r²SCAN+rVV10//rev-vdW-DF2 predicts that gaseous AlC8ClH19N in the saturated vapor over solid Al2(NEt2)2(tBu)2Cl2 (hypothetical molecular crystal isostructural with the Ga analogue, space group P-1, 1 f.u. per primitive cell) (remark: the same calculation in rev-vdW-DF2 missed its lab check on differences between like compounds; melting and decomposition are ignored) has a mol. frac. at temp. where VP is 1 Torr of 1e-05.
r²SCAN+rVV10 gives the reaction Si4H10(g) → Si2H5* + Si2H5* (dissociative adsorption; the two halves go to facing atoms of two dimer rows) at whichever two nearby dimer atoms give the lowest path (bare Si and bare Si) on 2×1 reconstruction of the clean Si(001) surface (2.36 nm² simulation cell) (remark: not checked against measurements) a binding energy before reaction (negative if bound) of -0.98 eV and an energy change from the separated reactants to the product, at the best site located of -2.96 eV.
RPBE//rev-vdW-DF2 predicts that the dissociation step *CH2CH → *CH2 + *CH on the (10-11) facet of Ru (remark: not checked against measurements) has a Δ_rE for separately adsorbed species of -0.83 eV.
HSE06 ΔSCF on r²SCAN geometries predicts that a metal with a share of the trapped electrons at an O vacancy holding one H (charge -1; with two electrons trapped on metals) in amorphous In-Ga-Zn oxide (In:Ga:Zn = 1:3:6) (remark: not checked against measurements; a learned potential made the glass; without the cell's charged background, about 0.2 eV higher per unit of positive charge; some sites may ionize in a larger cell; some sites aren't minima in HSE06; some sites include a lasting rearrangement of the glass; most sites are probably less stable than at charge +1) has a mean Ga 2p core-level binding-energy shift over 7 Ga sites (relative to the Ga mean in the defect-free film) of -0.53 eV, a minimum Ga 2p core-level binding-energy shift over 7 Ga sites (relative to the Ga mean in the defect-free film) of -0.86 eV and a Ga 2p binding energy minus its mean over Ga atoms in the defect-free film, highest of 7 sites where the atom in question is Ga of -0.19 eV.
r2SCAN predicts that interstitial O at the metastable form of the coincidence interface of Al-terminated θ-CuAl2(001) with Ta-terminated WC-type TaN(0001) (interfacial solute density of one atom per 1.08 nm², 3:15 surface cells in coincidence at 15°, TaN side strained by 0.1% and -3.7%) (remark: not checked against measurements; an idealized interface, with no sites tried inside the TaN; the clean interface may be only metastable) has a ΔE_seg for the preferred segregation site, vs an interstitial site in bulk CuAl2 (<0 = bound) of -0.58 eV.
HISS + transition-state theory with r²SCAN prefactors predicts that interstitial H in amorphous In-Ga oxide (In:Ga = 3:1) (mean over sites) (remark: a learned potential made the glass; not checked against measurements) has a lg(k/s⁻¹) of the lowest-barrier H⁺ hop to a different O at 100 °C, charge state +1 of 5.6, a lg(k/s⁻¹) of the lowest-barrier H⁺ hop to a different O at 250 °C, charge state +1 of 7.3 and a lg(k/s⁻¹) of the lowest-barrier H⁺ hop to a different O at 400 °C, charge state +1 of 8.6.
a collision-limit estimate on ωB97M-V//PBE0-D3(BJ) predicts that the gas-phase reaction InMe2(OiPr) → InMe(OiPr) + Me (remark: not checked against measurements) has an upper bound on log10(k∞/s⁻¹) at 200 °C of -11.4, an upper bound on log10(k∞/s⁻¹) at 300 °C of -6.3 and an upper bound on log10(k∞/s⁻¹) at 400 °C of -2.8.
PW6B95-D3(BJ)//ωB97X-D3(BJ) predicts that the reactant complex of the gas-phase oxidative addition Ir(EtCp) + SiH2Cl2 → IrH(SiHCl2)(EtCp) (spin triplet) (remark: not checked against measurements; strong spin-orbit coupling is left out) has a 298 K enthalpy referenced to the isolated reactants of -115.4 kJ mol⁻¹.
LAK on r²SCAN geometries gives a Zn atom (bonded to 4 O; to 3 O without the defect; 3.29 Å from the defect) at an O vacancy (charge +2; the missing O was bonded to 1 In and 2 Ga; nearest metals In at 2.5 Å, Ga at 2.6 Å, Ga at 2.8 Å, Zn at 3.3 Å and Zn at 3.3 Å) in low-density amorphous structure of InGaZnO4 at 4.75 grams per cubic centimetre (remark: such values missed their lab check; a learned potential made the glass) a C_Q(⁶⁷Zn) of 43.9 MHz.
r²SCAN+rVV10 gives the reaction O-H* + MoO2Cl2 → O-MoO2Cl* + HCl at a full inhibitor layer of tris(dimethylamino)(methyl)silane (bound by SiMe(NMe2)3 + H* → SiC5H15N2* + C2H7N; 1.4 per nm²), less one molecule per cell, on amorphous SiO2 with 4.1 OH per nm² (1.45 nm² cell) (remark: one patch of a glass that a learned potential made; the slab has a lower form) a reacting H···Cl separation at the transition state of 1.56 Å, a reacting Mo···O separation at the transition state of 2.13 Å, a reacting O···H separation at the transition state of 1.20 Å and a reacting Mo···Cl separation at the transition state of 3.20 Å.
r²SCAN+rVV10 predicts that MoCl5 adsorbed on a full inhibitor layer of diethyl sulfide (bound by Et2S → C2H5S* + C2H5*; 2.6 per nm²) on bare molybdenum(110) (1.54 nm² periodic slab model) (remark: the inhibitors move aside, over an unknown barrier) has a nearest-neighbour distance from the molecule's Cl to surface Mo of 2.49 Å, a d_min(Mo_mol–Mo_surf) of 2.60 Å, a height of the precursor's Mo relative to the undisturbed layer's topmost non-H atom of -2.2 Å and a net Bader charge of the adsorbed molecule of -2.00 e.
HSE06 on r²SCAN geometries gives an O atom (bonded to 1 In, 1 Ga and 2 Zn at 1.90 to 2.15 Å) in amorphous mixed oxide of indium, gallium and zinc in the atomic proportions 2:3:1 (pristine, quenched model 2) (remark: such values missed their lab check; a learned potential made the glass) a ¹⁷O quadrupole coupling constant (C_Q) of 2.97 MHz.
HSE06 (relaxed in HSE06) predicts that H_i in a-In2O3 (180-atom supercell, sample 5) (remark: a learned potential made the glass; the activation energy is too high, to judge by measurements) has a long-range migration barrier from the lowest-energy site, charge state +1 of 1.37 eV.
r²SCAN+rVV10 gives a zero-bias junction of w-Al0.67Sc0.33N(0001) with Ta-terminated TaN(111) on both sides (8-cation-plane alloy film, zigzag-chain minority-cation order, TaN (rock salt) strained to match, abrupt contacts, single-domain state, planes indexed from the contact P points away from) (remark: not checked against measurements; the electrode is strained by up to 5.4%) an average Bader charge of the cations in cation plane 7 of 2.22 e and an average Bader charge of the cations in cation plane 8 of 1.68 e.
r²SCAN+rVV10 predicts that layered hexagonal (held flat) GaN with Sc on 50% of the cation sites (clamped to the wurtzite phase's (0001) plane at +1% biaxial strain, one quasi-random Ga24Sc24N48 cell) has an effective CN of Ga of 3.5, an average length of bonds to Ga of 1.935 Å, an effective CN of Sc of 4.4, an average length of bonds to Sc of 2.093 Å, an effective CN of N of 3.8 and an average length of bonds to N of 2.008 Å.
vdW-DF2 gives Ta(NMe2)5 adsorbed on θ-TaN(0001), with a full layer of NH in the places of the next N (coverage 1.12 per nm², intact) (remark: not checked against measurements; an idealized termination) an electronic adsorption energy ΔE_ads, exothermic negative of -0.93 eV.